Calculated properties

1. elementary step Si3H8* → SiH3SiHSiH3* + H* on the Si termination of Mo3Si(110) at 8.9 nm⁻² Cl precoverage, 1.35 nm² of surface per periodic cell: r2SCAN+rVV10//rev-vdW-DF2 (remark: the same calculation in rev-vdW-DF2 missed its lab check on clean surfaces' barriers; the saddle has no imaginary mode on a rigid slab; the layer rearranges into a higher form than its reference, and a lower one may exist; the barrier may be too low, as DFT didn't follow the whole path; the saddle is mainly another motion than the bond's breaking; it binds differently on the clean surface) ΔEa,app (covered − clean), with gas-phase reference states 3.81 eV